Computed values

With PET-OMat-S (machine-learned potential), we obtain for neutral Fe on the Pt site in Fe<sub>3</sub>Pt<sub>2</sub>Ni<sub>3</sub> in Pmmm (32-atom supercell, referenced to the pure elements) a formation energy of 0.8 eV.

Calculations on a two-dimensional (2D) nanosheet of monoclinic HfS2Se2Ta in No. 10 (1L) with rev-vdW-DF2 yield a density of states within about 0.2 eV of the Fermi level of 0.358 states/eV per atom.

With MACE-MPA-0 (machine-learned potential), we obtain for Ru<sub>2</sub>IrCo<sub>4</sub> in R3m an elastic constant C44 of 114.7 GPa, a Poisson's ratio (Hill average) of 0.268, a longitudinal speed of sound in a polycrystal of 5.981 km/s, a transverse speed of sound in a polycrystal of 3.369 km/s and an elastic Debye temperature of 479.5 K.

Calculations on SrTiO<sub>3</sub>(11-20) in R-3 (t<sub>film</sub> = 10.7 Å) with PBEsol yield a surface energy of 0.6 J/m².

Calculations on Ti at the Cu position in CuMoO<sub>4</sub>-III in P-1 (sublattice concentration 1/4) with HSE06 (remark: not the ground state) yield a calculated gap between filled and empty levels of 0.950 eV, a net spin moment of the cell of 1 μB and a largest spin moment on one atom of 0.773 μB.

Calculations on ordered Cs<sub>0.5</sub>Rb<sub>0.5</sub>ZnP(11-20) in P-3m1 (t<sub>film</sub> = 8.1 Å) with r2SCAN yield a calculated smallest direct gap of 1.739 eV.

Calculations on Mn at the Ni position in Ti<sub>2</sub>Ni<sub>2</sub>Zn<sub>3</sub> in R-3m (sublattice concentration 1/8) with PBEsol yield a substitution energy of 1.1 eV.

Calculations on ordered Mg<sub>0.25</sub>Zn<sub>0.75</sub>S<sub>0.75</sub>Se<sub>0.25</sub>(11-20) in P3m1 (t<sub>film</sub> = 5.8 Å) with PBEsol yield a calculated smallest direct gap of 2.583 eV.

With BEEF-vdW, we obtain for La<sub>2</sub>Ag<sub>2</sub>O<sub>5</sub> in C2/m a density of states within about 0.4 eV of the Fermi level of 0.225 states/eV per atom.

With PBEsol, we obtain for the (010) surface of YGe2NbO6 in Amm2 (6.2 Å film) an electron affinity of 3.3 eV.

With r2SCAN, we obtain for Rb<sub>2</sub>SrSn<sub>2</sub>Se<sub>4</sub>(010) in C2/m (t<sub>film</sub> = 8.4 Å) an electron affinity of 2.7 eV.

Calculations on PdSe<sub>2</sub>O<sub>5</sub> in C2/c with DSH yield a calculated widest gap near the Fermi level of 4.585 eV and a calculated gap between filled and empty levels of 4.585 eV.

Calculations on Mg<sub>2</sub>NbPd<sub>3</sub>(101) in P4/mmm (t<sub>film</sub> = 11.3 Å) with HSE06 yield a work function of 3.9 eV.

Calculations on MoCoGe(001) in Pnma (t<sub>film</sub> = 13.9 Å) with HSE06 yield a work function of 4.4 eV.

With PBEsol, we obtain for RuB(010) in Immm (t<sub>film</sub> = 9.8 Å) a density of states within about 0.2 eV of the Fermi level of 0.510 states/eV per atom.

With PBEsol+DMFT, we obtain for TaNb4Fe in C2/m a largest lasting moment of a d shell in the paramagnet of 0.399 μB, a largest instantaneous moment of a d shell of 1.880 μB and a mass enhancement of the quasiparticles of 1.234.